{"formula": "Cm2AsSe", "sg": "R-3m", "xc": "r2SCAN+rVV10", "ΔH_f [eV/atom]": -1.83}
{"formula": "Y8C4Bi", "sg": "C2/m", "xc": "r2SCAN", "n(Y 4d) per atom summed over filled states": 1.9, "n(C 2p) per atom summed over filled states": 3.4, "centroid of the occupied C 2p PDOS (E_F = 0) [eV]": -1.95, "n(Bi 6s) per atom summed over filled states": 1.8, "centroid of the occupied Bi 6s PDOS (E_F = 0) [eV]": -11.10, "n(Bi 6p) per atom summed over filled states": 3.8}
{"formula": "Sr2Pt4GaSi3", "sg": "P-4m2", "xc": "r2SCAN", "N(E_F) including spin-orbit coupling [per eV per atom]": 0.52}
{"formula": "magnesium dihydride", "sg": "Pnma", "experiment": "MgH2 (rutile, P42/mnm): formation enthalpy = -75.3 kJ/mol", "xc": "r2SCAN", "ΔH_f [eV/atom]": -0.17}
{"formula": "Eu2CdAs2", "sg": "Cmc21", "xc": "r2SCAN+rVV10", "plasma frequency ω_p [eV]": 0.62, "root-mean-square Fermi velocity [×10⁵ m/s]": 2.35, "product of electrical resistivity ρ and carrier mean free path λ [×10⁻¹⁶ Ω m²]": 343, "smallest principal plasma frequency [eV]": 0.34, "maximum plasma frequency [eV]": 0.95, "resistivity–mean free path product along the best axis [×10⁻¹⁶ Ω m²]": 165}
{"formula": "Ni2PaO6", "sg": "C2/m", "xc": "HSE06", "theoretical bandgap [eV]": 0.00}
{"formula": "HfPdAuIn", "sg": "F-43m", "xc": "r2SCAN", "ΔH_f [eV/atom]": -0.59}
{"formula": "CaInF5", "sg": "Immm", "xc": "r2SCAN", "Pugh's ductility index (B/G)": 2.76, "speed of sound (longitudinal) [km s⁻¹]": 5.54, "transverse sound velocity [km s⁻¹]": 2.74, "mean sound speed [km s⁻¹]": 3.07, "T_D [K]": 358, "minimum lattice thermal conductivity [W m⁻¹ K⁻¹]": 0.94}
{"formula": "RbZnSb", "sg": "P-6m2", "xc": "r2SCAN+rVV10", "effective mass of holes in the a–b plane [mₑ]": 0.25, "effective hole mass along the crystallographic c axis [mₑ]": 6.8}
{"formula": "Na2AgNdI6", "sg": "R3", "xc": "r2SCAN+rVV10", "ΔH_f [eV/atom]": -1.26}
{"formula": "LaMgCuAu", "sg": "F-43m", "xc": "r2SCAN", "n(La 5d) per atom summed over filled states": 2.9, "centroid of the occupied La 5d PDOS (E_F = 0) [eV]": -2.24, "n(La 4f) per atom summed over filled states": 0.2, "centroid of the occupied La 4f PDOS (E_F = 0) [eV]": -2.28, "n(Cu 3d) per atom summed over filled states": 9.8, "centroid of the occupied Cu 3d PDOS (E_F = 0) [eV]": -2.76}
{"formula": "MgGa2", "sg": "P63/mmc", "xc": "r2SCAN", "ρλ figure of merit along the worst transport axis [×10⁻¹⁶ Ω m²]": 23.9}
{"formula": "VRu2Ir", "sg": "P1", "xc": "r2SCAN", "ε_2 at 0.5 eV excluding the intraband (Drude) term": 117, "ε_2 at 0.75 eV excluding the intraband (Drude) term": 92, "ε_2 at 1 eV excluding the intraband (Drude) term": 74, "ε_2 at 1.25 eV excluding the intraband (Drude) term": 59, "ε_2 at 1.5 eV excluding the intraband (Drude) term": 52, "ε_2 at 2 eV excluding the intraband (Drude) term": 48}
{"formula": "Pd4AuBi", "sg": "C2/m", "xc": "r2SCAN", "mean Bader atomic volume of palladium [Å³]": 16.2, "mean Bader atomic volume of gold [Å³]": 18.3, "mean Bader atomic volume of bismuth [Å³]": 18.4}
{"formula": "VW2Al", "sg": "Ama2", "xc": "r2SCAN", "n(V 3d) per atom summed over filled states": 3.9, "centroid of the occupied V 3d PDOS (E_F = 0) [eV]": -1.52, "n(W 5d) per atom summed over filled states": 5.1, "centroid of the occupied W 5d PDOS (E_F = 0) [eV]": -2.35, "n(Al 3p) per atom summed over filled states": 2.4, "centroid of the occupied Al 3p PDOS (E_F = 0) [eV]": -3.06}
{"formula": "PbNb(PO4)2", "sg": "C2/m", "xc": "r2SCAN", "ΔH_f [eV/atom]": -2.38}